tetragonal Sc5GeS4 (I4/m) by r2SCAN meta-GGA → main component V_zz of the EFG tensor at Ge 1.48 ×10²¹ V/m², asymmetry parameter of the electric field gradient at Ge 0.00, modulus of the germanium nuclear quadrupole coupling e²Qq/h 7.03 MHz, highest Ge NQR frequency 1.17 MHz, main component V_zz of the EFG tensor at S 0.42 ×10²¹ V/m², asymmetry parameter of the electric field gradient at S 0.83